Simulation summary

At the HSE level, a $\mathrm{C_{O}}$-$\mathrm{F_{O}}$ pair in m-hafnium dioxide (charge 0, spin 1/2, on the O site with 4 Hf at a mean 2.20 Å and the O site with 3 Hf at a mean 2.08 Å, about C1 symmetry, nucleus: O with 3 Hf at 2.04 to 2.16 Å, 2.99 Å from the atom with the most spin) (remark: this charge is never the stable one) shows a p-orbital spin population in the atom's PAW sphere of 0.016 electrons.